Formula; Space group; Case; Theory; Remark; Result
intermetallic CuAl8; I4/mmm; -; PBEsol; -; "near-Fermi-level density of states (DOS, window half-width ≈ 0.2 eV) 0.323 states/eV per atom; G_VRH 46.88 GPa; Young's modulus (Voigt–Reuss–Hill average) 120.0 GPa; second-order elastic constant C11 158.0 GPa; second-order elastic constant C12 58.72 GPa; second-order elastic constant C13 57.99 GPa"
intermetallic TiTa2Ru4Al; P4/mmm; (110) facet, 4.4 Å film; r2SCAN; -; computed band-gap energy 0.00 eV
Cs2Au2I5Br; Fmm2; -; PBEsol; -; atomic volume 38.8 Å3/atom
Mg2Au2Ag3; C2/m; (100) surface, 13.2 Å film; r2SCAN; -; near-Fermi-level density of states (DOS, window half-width ≈ 0.2 eV) 0.273 states/eV per atom
magnesium nickel arsenide (Mg2Ni3As); P63/mmc; (10-10) facet, 12.9 Å film; r2SCAN; -; work function 4.06 eV
calcium titanate-type MgAl2O4; -; point defect Te_Al, 1 in 12; SCAN+rVV10; -; computed energy separation between the highest filled and lowest empty states 1.115 eV
Ta3NbCo4P4; Pm; -; SevenNet-l3i5 (machine-learned potential); -; atomic volume 12.8 Å3/atom
Zn4P6N12O; I-43m; point defect Ga_Zn, 1 in 8; r²SCAN+D3(BJ)-ATM; -; "computed largest eigenvalue gap in the neighborhood of the Fermi level 1.762 eV; computed energy separation between the highest filled and lowest empty states 1.041 eV"
rubidium sodium chromium chloride (Rb2NaCrCl6); Fm-3m; vanadium at the Cr position, 1 in 4; BEEF-vdW; doubtful: it includes the strain energy of another functional's geometry; ΔE_sub -0.33 eV
MgLa2Pt3Zn4; C222; Hg substituting for Zn (site 1 of 3), 1 in 12; PET-MAD-S 1.6 (machine-learned potential); -; ΔE_sub 0.62 eV
Fe2Co3NiPd2; P-1; -; HISS; doubtful: it includes the strain energy of another functional's geometry; formation energy referenced to the C2/m phases of Fe2Co3Ni3 and Fe2Co3Pd3 -11.28 meV per atom
Sc3Rh2PdGa3; P31m; neutral Sc-on-Ga antisite, 27-atom cell, from the pure elements; optB88-vdW; doubtful: it includes the strain energy of another functional's geometry; formation energy 0.34 eV
calcium ruthenium rhodium carbide (CaRuRhC2); I-4m2; point defect Ag_Ru, 1 in 5; r²SCAN-L; -; near-Fermi-level density of states (DOS, window half-width ≈ 0.4 eV) 0.312 states/eV per atom
BaTeSe2; C2/c; (001) facet, 14.4 Å film; PBEsol; -; surface energy γ 0.29 J/m2
intermetallic HfMnIrRh; F-43m; (110) facet, 8.9 Å film; PBEsol; -; surface energy γ 2.14 J/m2
intermetallic NbNi8; I4/mmm; (100) facet, 11.2 Å film; HSE06; doubtful; work function 4.37 eV
Ge2As2Te5; P-3m1; point defect Ir_Ge, 1 in 8; LDA; -; computed energy separation between the highest filled and lowest empty states 0.000 eV
lanthanum copper oxide (La2Cu2O5); P42/m; point defect Zr_La, 1 in 8; r2SCAN; -; ΔE_sub 0.02 eV
PtCoO2 delafossite; -; point defect Cu_Pt, 1 in 7; r²SCAN-L; doubtful: it includes the strain energy of another functional's geometry; ΔE_sub 0.02 eV
Cd3Zn5S5Se3; Cm; P substituting for Se (next to 2 Cd and 2 Zn), 1 in 6; PET-OMat-S (machine-learned potential); -; ΔE_sub 1.59 eV
cadmium chloride (CdCl2); -; point defect v_Cd^{0} in a sheet, 36-atom cell; r2SCAN; -; CBM depth below vacuum 8.29 eV
La3InGa; Fmmm; -; HSE06; -; computed band-gap energy 0.00 eV
barium vanadium oxide (BaV2O6); P21/c; (010) facet, 10.6 Å film; HSEsol; -; computed smallest direct gap 3.492 eV
Sr3Li2AuSn3; R32; -; PBEsol; -; "near-Fermi-level density of states (DOS, window half-width ≈ 0.4 eV) 0.315 states/eV per atom; maximum phonon frequency at Γ (simulation cell) 351.3 cm⁻¹"
Ga7P3As2Sb2; Cm; -; PBEsol; -; "G_VRH 42.33 GPa; Young's modulus (Voigt–Reuss–Hill average) 105.3 GPa; Poisson's ratio ν_H in the Hill approximation 0.244; theoretical Vickers hardness (H_v, empirical model) 6.392 GPa"
titanium vanadium nitride (Ti3VN4); Pm-3m; -; r2SCAN; -; "spin polarisation in the vicinity of the Fermi level 23.74 %; highest spin moment of any atom 1.613 Bohr magnetons; Poisson's ratio ν_H in the Hill approximation 0.233; polycrystalline P-wave velocity 9.790 km s⁻¹; transverse wave speed c_T in a polycrystalline solid 5.779 km s⁻¹; elastic Debye temperature θ_D 902.4 K"
BaGeAs; -; slab cut parallel to the (11-20) plane, about 9 Å thick, with Al for the outermost As; PBEsol; -; near-Fermi-level density of states (DOS, window half-width ≈ 0.2 eV) 0.491 states/eV per atom
ScRhGa5; P4/mmm; Au substituting for Rh, 1 in 4; r2SCAN; -; "cell length a 4.244 angstrom; unit-cell edge length c 6.630 angstrom; average nearest-neighbor distance at the 8-coordinate dopant site 2.600 angstrom; volume change per atom 1.629 %"
intermetallic PtCu3; I4/mmm; -; PET-OMat-S (machine-learned potential); -; atomic volume 12.9 Å3/atom
TiMo3S6Se2; Pmm2; -; mBEEF; -; near-Fermi-level density of states (DOS, window half-width ≈ 0.4 eV) 0.332 states/eV per atom
Mo3SnS4Se4; P3m1; point defect P_S (site 2 of 4), 1 in 12; HSEsol; -; near-Fermi-level density of states (DOS, window half-width ≈ 0.4 eV) 0.139 states/eV per atom
Sc5SiSeS4; C2/m; -; r2SCAN; -; "density 3.425 g/cm³; mean nearest-neighbour distance 2.622 angstrom; cell length a 11.91 angstrom; b-axis lattice constant 5.255 angstrom; unit-cell edge length c 7.517 angstrom; conventional-cell β 108.5 deg"